DFT results

When SrPtPoO$_6$ [#149] is calculated with HSE06, the calculated band gap E$_g$ is 2.31 eV.
We ran HSE06 on In$_2$SiS$_3$ [#2] and found that its calculated band gap E$_g$ is 1.04 eV.
We ran HSE06 on CsAgMoCl6 [P312] and found that its calculated band gap E$_g$ is 1.17 eV.
When TbHoN$_2$ [#166] is calculated with HSE06 (remark: 4f levels left out), the calculated band gap E$_g$ is 0.84 eV.
When Y$_2$Co$_2$Al [#15] is calculated with r2SCAN, the calculated band gap E$_g$ is 0.00 eV.
We ran GW (G0W0@r2SCAN) on NiSO$_4$ [#63] and found that its calculated band gap E$_g$ is 5.98 eV.
We ran HSE06 on CsAgHfSe3 [P21/m] and found that its calculated band gap E$_g$ is 1.38 eV.
We ran HSE06 on Tl$_2$Pt$_5$S$_6$ [#14] and found that its calculated band gap E$_g$ is 1.64 eV.